Compound  Space group  Case  Method  Result
tetragonal YCuOSe  P4/nmm, no. 129  Cu-site vanadium  r²SCAN with HSE06 band edges  unpaired electrons (charge +2) 2; unpaired electrons (charge +1) 3; unpaired electrons (charge 0) 4; unpaired electrons (charge -1) 5; unpaired electrons (charge -2) 4
CuPt-ordered GaAs₀.₅P₀.₅  -  Ga-site Cr (CrGa), position 3a, x/a = 0, y/b = 0, z/c = 0  r²SCAN with HSE06 band edges  unpaired electrons (charge +1) 2; unpaired electrons (charge 0) 3; unpaired electrons (charge -1) 4; unpaired electrons (charge -2) 5
Ca3Cu2Zn2As4  P-3m1  Zn on Cu's site  r²SCAN with HSE06 band edges  unpaired electrons (charge +1) 0.00; unpaired electrons (charge 0) 1
monoclinic double perovskite Sr₂CaMoO₆  -  Mo-site Co (CoMo)  r²SCAN with HSE06 band edges  unpaired electrons (charge +1) 4; unpaired electrons (charge 0) 3; unpaired electrons (charge -1) 2; unpaired electrons (charge -2) 1; unpaired electrons (charge -3) 0.00